DFT results

| Formula | System | Method | Remark | Reaction energy (each species adsorbed separately) [eV] |
|---|---|---|---|---|
| CH3CNHCH2(ads) → CH3CNHCH(ads) + H(ads) on the Ru(10-15) surface | - | optB88-vdW//rev-vdW-DF2 | not checked against measurements | -0.21 |
| the reaction CHCHC* → CHC* + CH* on Rh(111) precovered with 7.9 O per nm² | 1.01 nm² cell | optB88-vdW//rev-vdW-DF2 | not checked against measurements; the layer rearranges into a higher form than its reference, and a lower one may exist; the search may have missed a lower arrangement of the layer | 0.49 |